| compound | symmetry | functional | result |
|---|---|---|---|
| In2PoSe2 | I41md | r2SCAN+rVV10 | mean Bader atomic volume of indium 22.2 Å³; mean Bader atomic volume of polonium 54.4 Å³; mean Bader atomic volume of selenium 35.8 Å³ |
| Hf3NiCu2Al3 | P-62m | r2SCAN | shortest Cu–Al distance 2.49 angstrom; shortest Ni–Al distance 2.52 angstrom; shortest Hf–Ni distance 2.66 angstrom |